Computed values

Within PBE, Ga<sub>2</sub>NP [P3m1, #156] is found to have a mean atomic volume of 16 Å³ per atom.
Hf<sub>2</sub>S<sub>3</sub>Se [Imm2, #44] was studied in rev-vdW-DF2, where its mean atomic volume equals 23 Å³ per atom.
La<sub>2</sub>GaScO<sub>6</sub> (lanthanum gallium scandium oxide) [P4/mmm, #123] was studied in LDA, where its mean atomic volume equals 12 Å³ per atom.
Within MACE-MPA-0+D3(BJ) (machine-learned potential), Sr<sub>2</sub>HfPbO<sub>6</sub> (strontium hafnium lead oxide) [Fm-3m, #225] is found to have a mean atomic volume of 15 Å³ per atom.